Compound & Symmetry & Method & Remark & E$_{form}$ [eV/atom] \\
\hline
orthorhombic NaLiCu$_{2}$S$_{2}$ & Immm, #71 & DFT (r2SCAN) & - & -0.75 \\
tetragonal La$_{2}$GaAlO$_{6}$ & P4/mmm, #123 & DFT (PBE) & - & -3.09 \\
orthorhombic TiGeSi$_{2}$O$_{8}$ & Immm, #71 & r2SCAN+rVV10 & doubtful: it includes the strain energy of another functional's geometry & -2.77 \\
Ge2Si3C3Sn2 & P3m1 & rev-vdW-DF2 & - & 0.38 \\
tetragonal SnGeSi$_{2}$P$_{4}$ & I$\bar{4}$, #82 & DFT (PBE) & - & 0.07 \\
B2AlAsSb2 & P3m1 & DFT (PBEsol) & - & 0.17 \\
hexagonal Ru$_{7}$Ir$_{3}$ & P$\bar{6}$m2, #187 & SevenNet-0 (machine-learned potential) & - & 0.03 \\
rhombohedral Sn$_{3}$HgSe$_{4}$ & R$\bar{3}$m, #166 & DFT (PBEsol) & - & -0.36 \\
orthorhombic TaWNb$_{2}$P$_{4}$ & Amm2, #38 & PET-OMat-S (machine-learned potential) & - & -0.82 \\
orthorhombic ordered Mg$_{0.625}$Cd$_{0.375}$Te & P222, #16 & PET-MAD-S 1.6 (machine-learned potential) & - & -0.90 \\
orthorhombic Al$_{3}$NbC$_{4}$ & Cmmm, #65 & DFT (PBE) & - & 0.20 \\
trigonal Al$_{3}$P$_{2}$As & P$\bar{3}$m1, #164 & PET-OMAD-S (machine-learned potential) & - & -0.33 \\